Simulation summary

| Formula | Symmetry | Case | Theory | Remark | d(Nb–Al) of the most stretched bond at shear strain γ = 24.5% [Å] | d(Nb–Al) of the most stretched bond at shear strain γ = 28% [Å] | d(Nb–Al) of the most stretched bond at shear strain γ = 31.5% [Å] | d(Nb–Al) of the most stretched bond at shear strain γ = 35% [Å] | d(Nb–Al) of the most stretched bond at shear strain γ = 38.5% [Å] |
|---|---|---|---|---|---|---|---|---|---|
| tetragonal NbAl3 | I4/mmm | tI8 D0₂₂, shear loading on (001) toward [010], all other stresses relaxed | r2SCAN | past the first instability in r2SCAN | 3.406 | 3.503 | 3.604 | 3.708 | 3.821 |